SrAg2In (No. 194)
functional: r²SCAN
ε2^inter(0.5 eV): 66
ε2^inter(0.75 eV): 33
ε2^inter(1 eV): 17
ε2^inter(1.25 eV): 9.5
ε2^inter(1.5 eV): 5.5
ε2^inter(2 eV): 5.9

Rh2PtIn3 (P-3m1)
functional: r²SCAN
bare intraband plasma frequency ħω_p: 5.07 eV
lowest principal unscreened plasma frequency: 4.89 eV
energy of the lowest plasmon mode: 12.72 eV
plasmonic FOM (−Re ε/Im ε) at 633 nm: 0.11
total solar absorptance of an opaque surface: 43 %
visible light transmittance of a 10 nm film: 41 %

NiCd (No. 227)
functional: r²SCAN
reflectivity at 450 nm: 55 %
reflectivity at 550 nm: 59 %
reflectivity at 633 nm: 66 %
reflectivity at 650 nm: 67 %

LaAgAu2 (Pmmn)
functional: r²SCAN
nearest-neighbour Ag–Au distance: 2.90 Å
nearest-neighbour La–Au distance: 3.11 Å